DFT results

* monoclinic CoGa₂I₈ (C2/m, #12): r2SCAN+U+rVV10 mean spins with what they induce (Co) 3 μB